Crystal	Symmetry	Case	Method	Remark	Result
reactant complex of the gas-phase oxidative addition Ru(Me-amd)2(CO) + SiH2Cl2 → Ru(Me-amd)2(SiH2Cl)Cl(CO)	-	singlet; Me-amd: N,N'-dimethylacetamidinate	ωB97X-D3(BJ)	-	entropy minus the summed entropies of the isolated reactants, all at 1 bar and 298 K -205.4 J/(mol K); r(Ru–H) for the extra bond linking the two reactants 1.61 Å; bond order (Mayer) of the additional Ru···H bonding interaction between the reactants 0.59; r(N–Si) for the extra bond linking the two reactants 2.11 Å; bond order (Mayer) of the additional N···Si bonding interaction between the reactants 0.44; q_Hirshfeld (first reactant fragment) 0.29 e
diplatinum silicide (Pt2Si)	No. 139	in shear on (011) along [100], other stresses relaxed	DFT-r2SCAN	-	shear force per unit deformed area at 8.3% shear strain 8.91 GPa
H3PO4-mediated Y–O bond scission in the Y2O3 model cluster YCl2(H2O)-OY(OH)2(H2O) in water	-	3 further explicit waters, etchant at 1 mol/L, a path on which the metal first binds the new group	ωB97M-V/C-PCM//B3LYP-D4	this method missed its lab check; includes the metal's uptake of water; the metal may hold too few waters; forms with a further bridge, which can be much lower, were left out	ΔG‡(TS2) with respect to the separated reactants for Y–O bond formation at 25 °C -221.7 kJ/mol; ΔG(IM2) relative to isolated reactants (bond unbroken, new metal-bound group other than H₂O, T = 25 °C) -251.4 kJ/mol; Gibbs free energy change at 25 °C from the isolated reactants to the third transition state (transfer of hydrogen) -176.8 kJ/mol
carbon (C)	No. 227	S_C-V_C associate, net spin 1 μB at charge -1 and 0 μB at charge -2	DFT-r2SCAN	such barriers missed their lab check, and real ones can be far lower	classical barrier to electron trapping by the defect in charge state -1, from configuration-coordinate curves 0.06 eV; Eb (Marcus), electron capture, q = -1 0.06 eV
cubic Y2O3	Ia-3	Sc on Y's site, on the 8a site with 6 O neighbours at a mean 2.28 Å	DFT-HSE06	a further charge may be stable	single stable charge state of the dopant 0.00 e
an NbOI2-type monolayer of NbOClBr (Cl and Br on alternate bridges, with the metals paired across Cl)	-	uniform polarization reversal at fixed lattice	DFT (LDA)	not checked against measurements	polarization switching barrier 0.51 meV per 8-atom cell
adsorbate-free Ir(111)	-	C atom (bonded to 3 H and Si; one of 3 alike) of intact adsorbed SiMe3(OH), coverage 0.98 per nm²	RPBE ΔSCF on r2SCAN+rVV10 geometries	its lab check passed, but had no case like this	EB(C 1s) (EF = 0, calibrated to one experimental line) 283.84 eV
GaAs (110) surface, bare before adsorption, with 17.7 × 10¹⁴ H atoms/cm² adsorbed	-	1.35 nm² cell	HSE06//r2SCAN+rVV10	a rebuilt layer, which a real surface needn't reach; r2SCAN+rVV10 missed its lab check on level shifts	vacuum level shift relative to the unmodified surface, referenced to the electrostatic potential deep in the slab -0.69 eV
amorphous Al2O3 on monolayer MoS2	-	S atom (bonded to 1 O at 1.51 Å and 3 Mo at 2.36 to 2.40 Å; 1.5 Å from the defect's centre; 1.4 Å into the monolayer MoS2 from the interface) at an O dangling bond (backed by two Al) (charge +1; 0.1 Å into the amorphous Al2O3 from the interface) in a stack	HSE06 ΔSCF on HSE06+D3(BJ) geometries	atoms' shifts narrowly missed their lab check; one small model of the interface; includes a wider rearrangement of the stack; atoms move off their sites; the defect has rebonded away from its first site	ΔBE S 2p vs. the mean reference line in pristine monolayer MoS2 2.87 eV
amorphous form of In2O3	-	O atom (bonded to 4 In; 3.12 Å from the defect) at an O vacancy holding one H (charge +1; as H on metal; the missing O was bonded to 4 In; nearest metals In at 2.0 Å, In at 2.3 Å, In at 2.4 Å, In at 2.8 Å and In at 4.0 Å)	DFT-r2SCAN	such values missed their lab check; a learned potential made the glass	¹⁷O quadrupole coupling C_Q (eQV_zz/h) 3.28 MHz; EFG asymmetry parameter η 0.38
zirconium silicate (ZrSiO4)	No. 141	H_i-H_i associate, charge -1, spin 1/2, about C1 symmetry, nucleus: O with 1 Si at 1.61 Å and 2 Zr at 2.22 to 2.23 Å, 2.23 Å from the atom with the most spin	r2SCAN on HSE06 geometries	this charge is never the stable one; the sign means little, as η is near 1	electric quadrupole interaction constant eQV_zz/h of O-17 -2.48 MHz
alpha-Al2O3	R-3c	interstitial Fe, net spin 0 μB at charge +2 and 1 μB at charge +1, in a metastable form at charge +1	DFT-r2SCAN	the spin is unsure; a lower electronic state was found; such values missed their lab check	emission FWHM at 0 K for electron capture in charge state +2 0.84 eV; emission linewidth at 0 K for hole capture by the +1 charge state 0.82 eV
baddeleyite (zirconia)	-	point defect Pt_Zr, net spin 1 μB at charge -1 and 0 μB at charge -2, in a metastable form at charge -1	r2SCAN + one-dimensional multiphonon theory with HSE06 coupling	one charge is never the lowest (negative U); the carrier changes its orbital on the way; the host also self-traps holes; from an extrapolated curve; other routes probably dominate; such values missed their lab check badly, and real capture can be far faster	hole capture cross section by direct multiphonon emission at room temperature for the defect in charge state -2 1.1e-16 cm²
oxygen vacancy with incorporated hydrogen near the interface between amorphous SiO2 and the amorphous InGaZnO4 beneath it	-	3.1 Å into the amorphous InGaZnO4 from interface 2	HISS	one site in one model; a lower structure may be missing; the passivant doesn't stay bonded at the defect; its depth differs with its charge; not checked against measurements	binding energy with respect to atomic H (positive = exothermic binding), q = +2 → +2 2.56 eV
adsorbate-free Cu(100)	-	C atom (in C2H6N; bonded to 3 H and N; one of 2 alike) of reacted Sn(NMe2)4 (split into C6H18N3Sn (on Cu) and C2H6N (on Cu)), coverage 0.99 per nm²	r2SCAN on r2SCAN+rVV10 geometries	other products may be lower	initial-state Bader charge of C (no core hole) 0.34 e; net Bader charge of the core-ionized carbon atom, core-hole charge included -0.78 e; extra electrons in the adsorbate's Bader volumes with the core hole relative to the ground state (overestimate of charge transfer) 0.59; highest minus lowest initial-state C 1s core-level shift (CLS) among like atoms 0.28 eV
amorphous In-Ga-Zn oxide (In:Ga:Zn = 2:1:3)	-	O atom (bonded to 2 In and 2 Zn; 2.96 Å from the defect) at interstitial H (charge +1; as a hydroxyl; nearest metals Zn at 2.4 Å, Zn at 2.4 Å, In at 2.5 Å, In at 2.6 Å and In at 2.7 Å)	DFT-r2SCAN	such values missed their lab check; a learned potential made the glass	¹⁷O quadrupole coupling C_Q (eQV_zz/h) 4.00 MHz; EFG asymmetry parameter η 0.44